Simulation summary

At the mBEEF level, Sn substituting for Bi in Ag4BiSb (F-43m) (1 in 4) (remark: doubtful: it includes the strain energy of another functional's geometry) shows a ΔE_sub of -0.1 eV. According to LDA, Sn at the In position (Sn(In)) in hexagonal Mg4Pt2InAl (P-6m2, hexagonal) (1 of 4 replaced) (remark: doubtful: it includes the strain energy of another functional's geometry) has a ΔE_sub of -0.3 eV. According to r²SCAN, K substituting for Sr in SrCa2Ga2 (P4/mbm) (1 in 6) has a ΔE_sub of 0.8 eV. At the PET-OMat-S (machine-learned potential) level, Rb at the Ba position (Rb(Ba)) (site 1 of 2) in hexagonal BaAlGe (P63/mmc, hexagonal) (1 of 16 replaced) shows a ΔE_sub of 1.3 eV.